DFT results

Q: What does PBEsol give for the band of the antisymmetric C-H stretch of CH3 bonded to Si (4 modes per cell) at the reacting site after the step O-H* + SiMe3(NMe2) → O-SiMe2(NMe2)* + CH4 on OH-terminated amorphous SiO₂ (4.1 OH nm⁻²) (cell area 1.5 nm²) (remark: not checked against measurements; one small patch, and a learned potential made the glass; the product may have lower forms; rough, from few k-points)?
A: The integrated IR absorption intensity per cell, summed over both in-plane polarisations is 65 km/mol.

Task: estimate the r²SCAN result for an O atom (bonded to 4 Zn; 3.03 Å from the defect) at an O vacancy holding two H (charge +2; as one H on metal and a hydroxyl; the missing O was bonded to 1 Ga and 3 Zn; nearest metals Ga at 1.7 Å, Zn at 2.0 Å, Zn at 2.1 Å, Zn at 2.4 Å and Ga at 3.3 Å) in amorphous 1:3:6 indium-gallium-zinc oxide (remark: such values missed their lab check; a learned potential made the glass; includes a lasting rearrangement of the glass).
Answer: NQCC C_Q for ¹⁷O -2.93 MHz and asymmetry parameter η of the electric field gradient tensor 0.52

Q: What does r2SCAN+rVV10 give for a single Ru adatom on Co(0001) with Mn in a quarter of its top layer (remark: not checked against measurements; functionals disagree on its spin; the added element's arrangement is assumed)?
A: The lowest hopping diffusion barrier is 1.173 eV and the surface exchange barrier is 1.532 eV.

Q: What does HSE06 give for the N-N pair (N_O–N_O) in alpha-Al₂O₃ (charge +1, spin 1/2, about C1 symmetry, nucleus: O with 4 Al at 1.83 to 2.03 Å, 2.87 Å from the atom with the most spin)?
A: The net p-electron spin within the atom's projector augmented-wave sphere is 0.013 electrons.

Task: estimate the transition-state theory with Eckart tunneling on PW6B95-D3(BJ)//ωB97X-D3(BJ) result for the gas-phase reaction Ru(C2H5)Cp(CO) + Si(OH)3(Si(OH)3) → Ru(Si(OH)3)2(C2H5)Cp(CO) (second reactant: a molecular model of an oxygen vacancy, which is an Si-Si bond; surface modeled: silica) (remark: not checked against measurements).
Answer: log₁₀ of the second-order rate constant (cm³ molecule⁻¹ s⁻¹) in the infinite-pressure limit at 100 °C -26.1, log₁₀ of the second-order rate constant (cm³ molecule⁻¹ s⁻¹) in the infinite-pressure limit at 200 °C -24.2, log₁₀ of the second-order rate constant (cm³ molecule⁻¹ s⁻¹) in the infinite-pressure limit at 300 °C -23.0 and log₁₀ of the second-order rate constant (cm³ molecule⁻¹ s⁻¹) in the infinite-pressure limit at 400 °C -22.2

Q: What does ωB97M-V without VV10//ωB97X-D3(BJ) give for gaseous TeOF3 (name: trifluorooxotellurium)?
A: The permanent dipole moment (PDM) is 3.08 D.

Task: estimate the TASK result for an O vacancy near the interface of Al2O3 on 4H-SiC(0001) (4.8 Å into the amorphous Al2O3 from interface 1, the Si face, (0001), of 4H-SiC against Al2O3, at a site bonded to 4 Al) (remark: one site in one model; shallow levels aren't counted; a lower structure may be missing).
Answer: lowest-formation-energy charge state with the Fermi level at the valence band edge of 4H-SiC 2 e and equilibrium defect charge with EF aligned to the bottom of the conduction band of 4H-SiC 0.00 e

Q: What does scalar-relativistic Hartree-Fock give for an isolated pair of neutral Ni and Sb atoms (lowest electronic state found, head-on collision, by centre-of-mass energy) (remark: not checked against measurements)?
A: The r_min at 3000 eV is 0.4502 Å.

Task: estimate the ωB97M(2)//PBE0-D3(BJ) result for the gas-phase reaction W(CO)5 → W(CO)4 + CO (remark: this method missed its lab check).
Answer: bond strength as the dissociation enthalpy at T = 298 K 187.3 kJ mol⁻¹

Task: estimate the transition-state theory on r2SCAN+rVV10 result for a single Cu adatom at a B step (with a triangular microfacet) of Au(111) (remark: this method missed its lab check on barriers; only a scale, as the barrier is under 3 kT).
Answer: terrace hopping rate per path at 250 °C 2.5e+11 s⁻¹ and terrace hopping rate per path at 400 °C 4.2e+11 s⁻¹

Task: estimate the optB88-vdW//rev-vdW-DF2 result for cyclo[CH₂CH₂CH₂CH₂CH₂CH₂]* → cyclo[CH₂CH₂CH₂CH₂CH₂CH]* + H* on Rh(111) (remark: the same calculation in rev-vdW-DF2 missed its lab check).
Answer: barrier height from the adsorbed reactant to the transition state 0.74 eV and transition-state level on the energy profile, with the gas-phase reactant as zero -0.09 eV

Task: estimate the transition-state theory on optB88-vdW//r2SCAN+rVV10 result for the reaction Hf(NMe2)4 → C8H23HfN4* + H* (by C-H scission; Hf(NMe2)4 = tetrakis(dimethylamido)hafnium) at a full inhibitor layer of acetic acid (bound by AcOH → C2H3O2* + ½ H2; 6.7 per nm²), less one molecule per cell, on Cu(111) (clean surface) (A = 1.48 nm², P = 10 Pa) (remark: not checked against measurements; a product has no bond to the surface, and might desorb; assumes that the H is carried off; with estimated vibrations).
Answer: lg(r_net / s⁻¹) per site, competing pathways excluded, T = 150 °C -8.3, lg(r_net / s⁻¹) per site, competing pathways excluded, T = 250 °C -7.7 and lg(r_net / s⁻¹) per site, competing pathways excluded, T = 350 °C -7.3

Task: estimate the ωB97X-D3(BJ) result for gaseous SiS (name: silicon monosulfide).
Answer: zero point energy (ZPE) 0.050 eV and harmonic vibrational frequency 799 cm^-1

Q: What does r2SCAN+rVV10//rev-vdW-DF2 give for the reaction Mo(N(CH3)2)3(NH3)* → Mo(N(CH3)2)2(NH3)* + N(CH3)2* on Mo/N-terminated β-Mo2N(001) (remark: the same calculation in rev-vdW-DF2 missed its lab check)?
A: The barrier height from the adsorbed reactant to the transition state is 0.16 eV.

Task: estimate the r2SCAN+rVV10 result for manganese-doped HfO₂ in the polar Pca2_1 phase, Mn on 6.25% of cation sites with compensating V_O on 3.12% of O sites (zero stress, single Hf₃₀Mn₂O₆₂ SQS, homogeneous polarization switching via Pbcm, O ions crossing the cation planes).
Answer: cell volume per cation at the saddle point 32.57 Å^3 and theoretical band-gap energy (at the transition state) 2.30 eV

Task: estimate the PBEsol ΔSCF on HSE06 geometries result for a Ga atom (bonded to 4 N at 1.93 to 1.96 Å; 1.7 Å into the GaN from the interface at the N face (000-1) of GaN) in a stack of Al₂O₃ film on the GaN(0001) substrate (remark: atoms' shifts narrowly missed their lab check; one small model of the interface; the glass has partly ordered).
Answer: EB − ⟨EB⟩ for Ga 2p (average taken inside the GaN) 0.12 eV, initial-state contribution to the Ga 2p core-level shift relative to the mean line inside the GaN 0.05 eV and total minus initial-state Ga 2p core-level shift (both relative to the mean line inside the GaN) 0.07 eV

Q: What does harmonic transition-state theory on r2SCAN+rVV10//rev-vdW-DF2 give for Al(CH₃)Cl₂(ads) → AlCl₂(ads) + CH₃(ads) on Ni(111) (remark: the same calculation in rev-vdW-DF2 missed its lab check on barriers; no saddle, as the path falls straight to the products)?
A: The log10(k_rev/s⁻¹) at 300 °C, per site at unit coverages is 10.4 and the base-10 logarithm of the reactive sticking coefficient at 300 °C is 0.0.

Q: What does LDA give for an antiparallel bilayer of GaS on H-MoTe2 sliding from AbA BaaB to AbA CbbC stacking (site order bottom to top, uppercase = anion, coherently strained layers) (remark: not checked against measurements)?
A: The unit-cell parameter is 3.498 Å, the change in the electrostatic potential offset (upper vacuum plateau minus lower) is 8.8 mV, the out-of-plane 2D switchable polarisation (magnitude of ΔPz/2) is 0.039 pC/m, the sliding barrier (out of AbA BaaB stacking) is 26.76 meV per unit cell, the sliding barrier per area (out of AbA BaaB stacking) is 2.525 meV/Å² and the sliding barrier (out of AbA CbbC stacking) is 5.99 meV per unit cell.

Q: What does r2SCAN+rVV10 give for one Rh atom on free-standing monolayer 1H-WS2 with one W vacancy (where it lands, in a periodic sheet of 80 atoms)?
A: The highest occupied level relative to vacuum on the atom side is -5.26 eV and the E_LUMO vs. vacuum level on the side with the atom is -4.89 eV.

Task: estimate the HSE06 ΔSCF on r2SCAN geometries result for the O atom (of those within 4 Å) whose 1s level changes most at interstitial H (charge -1) in amorphous Ga-Zn oxide (Ga:Zn = 2:1) (remark: not checked against measurements; a learned potential made the glass; without the cell's charged background, about 0.2 eV higher per unit of positive charge; most sites include a lasting rearrangement of the glass; most sites probably have a lower form).
Answer: average O 1s binding energy shift of 6 sites with respect to the O average in the defect-free film -0.29 eV, O 1s binding energy minus its mean over O atoms in the defect-free film, lowest of 6 sites -1.13 eV and highest O 1s core-level shift among 6 sites, relative to the mean O 1s binding energy of the defect-free film 0.34 eV

Q: What does LAK + Boltzmann transport with a constant mean free path give for PRuTi in P6̄2m (structure optimized with r2SCAN) (remark: the same calculation in r2SCAN missed its lab check; so anisotropic that a polycrystal's value can lie far from the mean)?
A: The apparent carrier density 1/(e·abs(⟨RH⟩)) at 295 K is 1.63 ×10²² cm⁻³ and the Hall mobility per nm of mean free path at 295 K is 2.49 cm² V⁻¹ s⁻¹.

Task: estimate the B3LYP-D4/C-PCM with 12 explicit outer waters result for aqueous [Ni(HO2)2(H2O)4] (octahedral, triplet, ligand bound by 2 O, protonated at O ×2; ligand, in any protonation state: peroxide).
Answer: mean coordination bond length ⟨Ni–O_lig⟩ 2.063 Å, average Ni–OH₂ bond length 2.123 Å, nHB donated to outer-shell waters 8 and number of hydrogen bonds accepted from outer-sphere water molecules 8

Task: estimate the rev-vdW-DF2 result for the reaction Ru(dmbd)* → Ru* + dmbd* on Ru(10-11) (dmbd: 2,3-dimethylbutadiene) (remark: this method missed its lab check; an earlier saddle may be higher).
Answer: barrier height from the adsorbed reactant to the transition state 0.41 eV

Task: estimate the PBEsol on r2SCAN geometries result for the As knock-on in AsGa in F4̄3m (PKA bonded to 4 Ga, 144-atom supercell, T = 0 K, recoil about 3° off [1̄1̄1̄] and 3° from the direction to a bonded neighbor, impact parameter 0.1 Å with the Ga atom 2.5 Å ahead, single trajectory at a PKA energy of 10.9 eV) (remark: not checked against measurements).
Answer: total formation energy of the relaxed residual defects 4.46 eV